{"compound": "amorphous InGaZnO4 (cooled at 270 K/ps)", "system": "In atom (bonded to 6 O at 2.05 to 2.25 Å), defect-free, quenched sample 8", "method": "LAK on r²SCAN geometries", "remark": "such values missed their lab check, which had only other elements; a learned potential made the glass", "quadrupole coupling C_Q of ¹¹⁵In [MHz]": 216}